Computed values

1. amorphous InGaZnO4 generated with a cooling rate of 270 K/ps, O atom (of a hydroxyl; neighbours Ga at 1.85 Å (which has 4 O), In at 2.21 Å (5 O); H at 0.967 Å; 0.97 Å from the defect) at interstitial H (charge +1; as a hydroxyl; nearest metals Ga at 2.5 Å, In at 2.7 Å, Zn at 3.0 Å, In at 3.2 Å and Ga at 3.6 Å): r²SCAN (remark: such values missed their lab check; a learned potential made the glass; the sign means little, as η is near 1) C_Q(¹⁷O) 7.03 MHz, electric-field-gradient (EFG) asymmetry η 0.97